Computed values

According to GGA-PBEsol, Ga4MgP4S (R3m) (with the lattice vectors of CdGa4P4S) (remark: doubtful) has a mean electronic relative permittivity of 9.300 and a long-wavelength refractive index (mean over directions) of 3.050.

At the r²SCAN level, LuO6PSr2 (Fm-3m) shows an electron effective mass of 0.77 m_e.

According to r2SCAN+rVV10, RhSn2 (Fm-3m) has a formation energy of -0.45 eV/atom.

According to DFT-LDA, ZrSi2C3 (Imm2) has a calculated smallest direct gap of 0.318 eV.

At the B3LYP level, CdI2-type silicon(IV) sulfide (P-3m1) (uniaxially strained by +0.75% along [11-20]) shows a calculated band gap of 2.74 eV.

According to r²SCAN, NbRu2In (Fm-3m) has a calculated band gap of 0.00 eV.

At the HSE12 level, CoIrMgZr (F-43m) shows a calculated band gap of 0.00 eV.

According to DFT-LDA, AsTe (I4/mmm) has a formation energy of 0.08 eV/atom.

At the HSE level, As3Ga2In2Sb (Amm2) (remark: without LO-TO splitting) shows a highest zone-center phonon of 237 cm-1.

At the r²SCAN level, CrRbS2 (R3m) (+1% equibiaxial strain in (10-10)) shows a magnetic moment of 0.75 μB/atom.

At the GGA-PBEsol level, BCNa (P63/mmc) (+1.5% equibiaxial strain in (0001)) (remark: doubtful) shows a static dielectric constant of 12.1.

At the SOGGA level, SiGeS2Se2 (Imma) (remark: doubtful: it includes the strain energy of another functional's geometry) shows a formation energy of -0.39 eV/atom.

At the PET-OMAD-S (machine-learned potential) level, Ag2HfZr (P4mm) shows a formation energy of -0.16 eV/atom.

According to GGA-PBEsol, GaAl5P5As (Cm) has a bulk modulus of 84 GPa.

According to r2SCAN+D3(BJ)-ATM, GaInO8V2 (C2/m) has a volume of 12.4 Å³/atom.

At the LDA (VWN) level, HfNiPtSi2 (I-4m2) shows a density of states within about 0.2 eV of the Fermi level of 0.632 states/eV per atom.